Simulation summary

[PBEsol on HSE06 geometries] sapphire (aluminium oxide), P_Al, charge +1, spin 1/2, about C3 symmetry, nucleus: Al with 6 O at 1.82 to 2.11 Å, 3.42 Å from the atom with the most spin, mean of 3 alike (remark: this charge is never the stable one): quadrupole coupling eQVzz/h of ²⁷Al = 4.62 MHz, net spin on the atom (in its Voronoi cell) = 0.004 electrons
[RPBE] trinickel silicide in #221, Ni–Si vacancy pair (remark: not checked against measurements; uses lower magnetic states in which it wasn't relaxed): binding energy (positive if they attract) (Si vacancy and Ni vacancy) = 0.03 eV
[RPBE + Boltzmann transport] 6R-calcium disilicide (remark: the same calculation in r2SCAN missed its lab check): phonon-limited resistivity at 673 K (along a) = 72.9 μΩ cm, phonon-limited resistivity at 673 K (along c) = 74.7 μΩ cm, phonon-limited resistivity at 673 K (averaged over directions) = 73.5 μΩ cm
[binary-encounter-Bethe (BEB) theory on Hartree-Fock orbitals with an ωB97M-V threshold] gaseous TiCl2(OH), name: dichloro(hydroxo)titanium (remark: not checked against measurements; Hartree-Fock's electronic state may differ from DFT's): total electron-impact ionization cross section at 10 eV = 0.206 Å², total electron-impact ionization cross section at 12 eV = 0.610 Å², total electron-impact ionization cross section at 15 eV = 1.89 Å², total electron-impact ionization cross section at 20 eV = 4.67 Å², total electron-impact ionization cross section at 30 eV = 8.19 Å², total electron-impact ionization cross section at 50 eV = 11.0 Å²
[ωB97M-V//ωB97X-D3(BJ)] gaseous MoCl3(NEt2)⁺, cation of: trichloro(diethylamido)molybdenum: ground-state spin multiplicity = 2
[transition-state theory on optB88-vdW//r2SCAN+rVV10] bare Ru(0001), reaction [CHO2]* + HfCl4 → Cl* + [CHO2]HfCl3* at a full inhibitor layer of HCOOH (bound by HCOOH → CHO2* + ½ H2; 7.6 per nm²), less one molecule per cell,, 1.57 nm² cell, gas at 10 Pa (remark: not checked against measurements; the product can fall back, so it assumes a further step that takes 1 s; with estimated vibrations): log10 of the net rate per site in s⁻¹, ignoring competing reactions (150 °C) = -3.5, log10 of the net rate per site in s⁻¹, ignoring competing reactions (250 °C) = -2.8, log10 of the net rate per site in s⁻¹, ignoring competing reactions (350 °C) = -2.4
[HISS] HfO2 on Si(110) with a SiO2 interlayer, interface 3, the second interface of SiO2 with HfO2 (remark: one small model of the interface; the same calculation in HSE06 missed its lab check): valence band offset (VBM of amorphous SiO2 less that of amorphous HfO2) = -0.76 eV, conduction band offset (CBM of amorphous HfO2 less that of amorphous SiO2) = -1.43 eV
[r2SCAN with HSE06 band edges] ordered Hf0.5Zr0.5O2 in #65, B_i (remark: a lower state may be missing; an unsure finite-size correction; the carriers may be the host's own; a charge may not be stable; the host's gap may be too narrow; the carriers probably lie mostly on the host's atoms): transition level above valence band (-4/-5) = 4.89 eV, transition level below conduction band (-4/-5) = 0.41 eV